Simulation summary

| compound | space group | case | method | remark | result |
|---|---|---|---|---|---|
| ALD surface step N₂H₄* + Cl* → NH₂NH* + HCl* on Ir(111) with 7.8 nm⁻² of preadsorbed Cl | - | 1.03 nm² of surface per periodic cell | optB88-vdW//rev-vdW-DF2 | the same calculation in rev-vdW-DF2 missed its lab check on clean surfaces' barriers; the layer rearranges into a higher form than its reference, and a lower one may exist; the barrier may be too high, as the path starts above the reactants' lowest state; the search may have missed a lower arrangement of the layer | barrier height from the separately adsorbed reactants 1.15 eV |
| transition state 1 of the SiF₃-NHSiF₃ + OH⁻ reaction in water (Si-N cleavage, silicon nitride cluster model) | - | 3 further explicit waters, etchant at 1 mol/L, associative path; at this point: Si-O forms and 2 H transfers | ωB97M-V/SMD//B3LYP-D4 | - | Wiberg bond index (WBI) for the Si-N bond to the departing group 0.83; IAO atomic charge at the Si centre 1.97 e; IAO atomic charge on the departing N atom -1.35 e; Si-O WBO (bond being formed) 0.40 |
| reaction Ru(cod)(CO)3* → Ru(CO)3* + cod* on Ru(0001) precovered with 7.5 CO per nm² | - | 1.59 nm² cell, cod: 1,5-cyclooctadiene | harmonic transition-state theory on optB88-vdW//rev-vdW-DF2 | the same calculation in rev-vdW-DF2 missed its lab check on clean surfaces' barriers; a ligand is bound by another atom than usual; only an estimate, as no saddle converged; may be too fast, as any rise to the separated fragments isn't counted | log10 of the forward rate constant in s⁻¹ at 200 °C -13.1; log10 of the forward rate constant in s⁻¹ at 300 °C -8.6; log10 of the forward rate constant in s⁻¹ at 400 °C -5.4 |
| θ-Al2O3 | C2/m | N on O's site next to a vacancy of Al, charge -1, spin 1/2, on the Al site with 4 O at a mean 1.77 Å and the O site with 3 Al at a mean 1.79 Å, about C1 symmetry, nucleus: Al with 5 O at 1.79 to 2.06 Å, part of the defect, 4.82 Å from the atom with the most spin | PBEsol on HSE06 geometries | this charge is never the stable one; the isotropic part lacks core polarization | isotropic hyperfine parameter a for ²⁷Al 0.02 MHz; ²⁷Al anisotropic hyperfine constant b (A∥ = a + 2b) 0.14 MHz |
| (0001)-oriented β-Si₃N₄ with 6.0 NH₂ and 6.0 NH surface species per nm² | - | band of the Si-N stretch of NH2 bonded to Si (2 modes per cell) at the reacting site before the step N-H* + SiMe3Cl → N-SiMe3* + HCl, cell covering 1.5 square nanometres | rev-vdW-DF2 | - | mean length of the bonds involved in the stretch 1.741 angstrom |
| monoclinic zirconium oxide | - | Va(O)–Cl(O), charge +2, spin 1/2, on the O site with 3 Zr at a mean 2.09 Å and the O site with 3 Zr at a mean 2.09 Å, about C1 symmetry, nucleus: O with 3 Zr at 2.10 to 2.14 Å, 4.71 Å from the atom with the most spin | HSE06 hybrid DFT | - | smallest-magnitude principal value of the ¹⁷O hyperfine tensor -2.69 MHz; oxygen-17 hyperfine interaction tensor eigenvalue with the middle absolute value -2.75 MHz; largest-magnitude principal value of the ¹⁷O hyperfine tensor -12.5 MHz; core spin-polarisation contribution to A_iso(¹⁷O) 2.44 MHz |
| O_i near the a-HfO₂/a-InGaZnO₄ interface | - | 5.9 Å into the amorphous InGaZnO4 from interface 2, bonded to 1 In + 1 O + 1 Zn at charge 0, bonded to 1 Ga + 1 In + 1 Zn at charge -2, Fermi level at the VBM of amorphous InGaZnO4, against O2 molecules | r2SCAN meta-GGA | one site in one model; its depth differs with its charge; not checked against measurements | E_f (q = -1) 1.97 eV; E_f (q = -2) 2.65 eV |
| amorphous In-Zn-O with In:Zn = 1:5 | - | Zn atom (bonded to 4 O; 3.56 Å from the defect) at interstitial H (charge -1; as a hydroxyl; nearest metals Zn at 2.4 Å, Zn at 2.4 Å, Zn at 2.6 Å, Zn at 2.8 Å and In at 2.9 Å) | HSE06 on r²SCAN geometries | such values missed their lab check; a learned potential made the glass; it may ionize in a larger cell; metals trap two of the electrons, and in HSE06 such forms are almost never as stable as charge +1 | ⁶⁷Zn quadrupole coupling C_Q (eQV_zz/h) 19.3 MHz |
| elementary step SiHCl₃* → SiCl₃* + H* on the Cp-precovered (4.0 per nm²) Si-terminated CoSi₂(111) surface | - | 1.49 nm² of surface per periodic cell | RPBE//rev-vdW-DF2 | the layer has a lower arrangement that the search missed; the barrier may be too low, as DFT didn't follow the whole path; the reactant is unbound in this method, so this means little | energy barrier for the surface reaction from the adsorbed initial state 2.16 eV |
| gas-phase dissociative ionization e⁻ + Ni(OH)(dmap) → Ni(dmap)⁺ + OH + 2 e⁻ | - | dmap: 1-dimethylamino-2-propoxo | B2GP-PLYP-D3(BJ)//ωB97X-D3(BJ) | not checked against measurements | thermodynamic threshold energy at 0 K 10.62 eV |
| single Fe atom adsorbed at a close-packed step of Pt(100) | - | - | transition-state theory on RPBE with r²SCAN+rVV10's prefactor | the same calculation in r2SCAN+rVV10 missed its lab check on barriers; the prefactor is assumed, and may be tenfold off | rate constant k(25 °C) per path for descent of the step by the exchange mechanism 680 s⁻¹; rate constant k(100 °C) per path for descent of the step by the exchange mechanism 65000 s⁻¹; rate constant k(250 °C) per path for descent of the step by the exchange mechanism 1.2e+07 s⁻¹; rate constant k(400 °C) per path for descent of the step by the exchange mechanism 2.1e+08 s⁻¹ |
| protolysis of Al(CH₃CH(CH₃)O)(CH₃)₂ by HI in the gas phase, giving Al(CH₃CH(CH₃)O)(CH₃)I and CH₄ | - | - | transition-state theory with Eckart tunneling on CCSD(T)//ωB97X-D3(BJ) | the same calculation in ωB97M-V missed its lab check on rates; its basis overbinds saddles with such heavy atoms, so the barrier is probably too low | decadic logarithm of the reaction rate constant in cm³ per molecule per second at 100 °C in the high-pressure limit -16.9; decadic logarithm of the reaction rate constant in cm³ per molecule per second at 200 °C in the high-pressure limit -16.3; decadic logarithm of the reaction rate constant in cm³ per molecule per second at 300 °C in the high-pressure limit -15.8; decadic logarithm of the reaction rate constant in cm³ per molecule per second at 400 °C in the high-pressure limit -15.5 |